Simulation summary

At the HSE06 level, a neutral missing In atom (VIn) (10-fold site) in Ba3In5 [#194] (cell size N_atoms = 32) shows a DOS within ~0.4 eV of E_F of 0.456 states/eV per atom.

At the HSE06 level, Pb substituting for Ge in SrCo2GeP [I4mm] (1 in 5) shows a DOS within ~0.4 eV of E_F of 0.285 states/eV per atom.